DFT results

monoclinic AgBTe$_2$ [C2/m] by DFT (r2SCAN) (remark: without LO-TO splitting) → top optical phonon 979 cm⁻¹